Simulation summary

Formula	Symmetry	Theory	Surface energy [J/m²]
W2Pt2C(0001) surface	R-3m, #166	r2SCAN	1.72